DFT results

With r2SCAN+rVV10, we obtain for R3m InGaZnO4(11-20) on P42/mnm ZnSb2O6(101) a work of separation of 1.33 J/m², a shortest distance across of 1.78 Å and an interface dipole of -0.852 eV. Calculations on a fcc Rh(110)/hexagonal WC(10-10) junction with r2SCAN+rVV10 yield a work of separation of 4.67 J/m², a shortest distance across of 1.95 Å and a contact potential of -0.798 eV. Calculations on Li(110) on Hf-ended SrHfO3(101) (orthorhombic perovskite structure) with r2SCAN+rVV10 (remark: this method failed a lab check: a work of adhesion's change between two substrates) yield a work of separation of 1.19 J/m², a work of adhesion (at most twice the metal's surface energy) of 1.10 J/m² and a contact angle of 0 degrees. With r2SCAN+rVV10, we obtain for P-4m2 Ga2AsP(100) [zincblende (110)] on P4/n SrBr2(001) a work of separation of 0.388 J/m², a shortest distance across of 2.46 Å and an interface dipole of 0.0286 eV. Calculations on I4/mmm K2HgO2(001) on P42/mnm SnO2(100) with r2SCAN+rVV10 yield a work of separation of 0.408 J/m², a shortest distance across of 2.73 Å and an interface dipole of -2.88 eV. Calculations on a cubic LaN(100)/hexagonal WS₂(0001) junction with r2SCAN+rVV10 yield a work of separation of 0.609 J/m², a shortest distance across of 3.27 Å and an interface dipole of -1.28 eV. With r2SCAN+rVV10, we obtain for I-43d Sc4C3(110) on Pm-3m BaSnO3(110) a work of separation of 3.12 J/m², a shortest distance across of 1.41 Å and an interface dipole of -0.649 eV. Calculations on a hexagonal YB₂(10-11)/orthorhombic Mo₂C(111) junction with r2SCAN+rVV10 yield a work of separation of 3.56 J/m², a shortest distance across of 1.63 Å and a contact potential of -0.738 eV. Calculations on a cubic LaZn(100)/β-Mo₂N(001) junction with r2SCAN+rVV10 yield a work of separation of 3.21 J/m², a shortest distance across of 2.20 Å and a contact potential of 0.360 eV. Calculations on a β-Mo₂N(001)/cubic Si(100) junction with r2SCAN+rVV10 (remark: this method failed a lab check: work of separation) yield a work of separation of 2.83 J/m². With r2SCAN+rVV10, we obtain for P63/mmc Ti2AlN(0001) on R3m InSe(0001) (remark: this method failed a lab check: work of separation) a work of separation of 2.40 J/m². With r2SCAN+rVV10, we obtain for R-3m Ba3P2O8(0001) on Ibam SiSe2(100) a work of separation of 0.153 J/m², a shortest distance across of 3.56 Å and an interface dipole of -0.0887 eV.